Simulation summary

Compound	Symmetry	System	Theory	Remark	Result
AlZnCuNi	F-43m	-	r²SCAN	-	cell volume per atom 12 Å3/atom
hexagonal WC	P-6m2	Lu substituting for W, 1 in 18	v2-sregTM	doubtful: the average over energy may be far from the value at the Fermi level itself, and can even change the other way	density of electronic states g(E) within roughly 0.4 eV on either side of the Fermi level 0.316 states/eV per atom
tetragonal WBaO<sub>4</sub>	-	-	DD-RSH-CAM	-	calculated largest energy gap near the Fermi level 7.922 eV; calculated HOMO-LUMO energy gap ΔE<sub>HL</sub> 7.922 eV
ordered Sr<sub>0.5</sub>Ca<sub>1.5</sub>Zn(1 0 1) surface	P4/mmm	14.3 Å slab	r2SCAN+D3(BJ)-ATM	doubtful	density of electronic states g(E) within roughly 0.2 eV on either side of the Fermi level 0.961 states/eV per atom
La4Se3S5	P1	-	MS1	-	electron effective mass 0.43 mₑ
Mg2Zn4S5Se	P1	-	HSE06	-	calculated electronic band gap 3.5 eV
Al<sub>3</sub>Sc<sub>5</sub>	C2/m	Al-site Ge (next to 12 Sc), 1 out of 12	PET-OMat-S (machine-learned potential)	-	substitution energy -0.6 eV
beta-TaNO	-	Ta-site Re, 1 out of 8	LDA	-	total spin moment per cell 1.999 Bohr magnetons; largest on-site spin moment 1.163 Bohr magnetons
Ti2NbCo6Pt3	Pm	Ni substituting for Pt (next to 8 Co, 2 Nb and 2 Ti), 1 in 6	r2SCAN+rVV10	doubtful: it includes the strain energy of another functional's geometry	substitution energy -0.6 eV
La<sub>2</sub>AsSe(0 0 1) surface	I4<sub>1</sub>/amd	9.1 Å slab	r²SCAN	-	density of electronic states g(E) within roughly 0.2 eV on either side of the Fermi level 0.420 states/eV per atom
FrCsAu6Se4	C2/m	-	r²SCAN	-	cell volume per atom 32 Å3/atom
MnInScSe<sub>3</sub>	Cmcm	-	PET-OMat-S (machine-learned potential)	not the ground state	arithmetic mean of the Voigt and Reuss shear moduli 11.11 GPa; E<sub>Hill</sub> 29.33 GPa; isotropic Poisson ratio (VRH) 0.320; longitudinal sound velocity v<sub>l</sub> (polycrystalline) 2.922 km s⁻¹; shear sound speed (polycrystalline) 1.502 km s⁻¹; θ<sub>D</sub> from elastic constants 170.4 K
Al<sub>5</sub>Ru<sub>6</sub>Ti	I4/mmm	neutral Ru vacancy (next to 6 Al and 2 Ti), 24-atom supercell	vdW-DF-cx	doubtful	density of electronic states g(E) within roughly 0.4 eV on either side of the Fermi level 0.647 states/eV per atom
CuKO<sub>2</sub>	-	(100) surface slab, t ≈ 9 Å, outermost K atoms replaced with Rb	r²SCAN	-	ionization potential (IP) 3.5 eV
InTe-I	-	In-site Bi (4-fold site), 1 out of 16	LDA	doubtful: it includes the strain energy of another functional's geometry	substitution energy 1.1 eV
YGe<sub>2</sub>NbO<sub>8</sub>	I-4m2	Ge-site Sb (site 1 of 2), 1 out of 6	PBEsol	doubtful	total spin moment per cell 0.108 Bohr magnetons; largest on-site spin moment 0.022 Bohr magnetons